Calculated properties

DFT-r2SCAN gives YRh2Si (Cmcm, No. 63) a free-carrier plasma frequency of 3.46 eV, an RMS Fermi velocity of 4.48 ×10⁵ m/s, a ρλ of 19.7 ×10⁻¹⁶ Ω m², a minimum plasma frequency of 2.97 eV, an ωp,max of 3.76 eV and a best-axis ρλ of 17.0 ×10⁻¹⁶ Ω m².
DFT-r2SCAN gives Ca2RhSn8 (P4/mmm, No. 123) a free-carrier plasma frequency of 3.34 eV, an RMS Fermi velocity of 6.47 ×10⁵ m/s, a ρλ of 30.6 ×10⁻¹⁶ Ω m², a minimum plasma frequency of 2.72 eV, an ωp,max of 3.62 eV and a best-axis ρλ of 26.6 ×10⁻¹⁶ Ω m².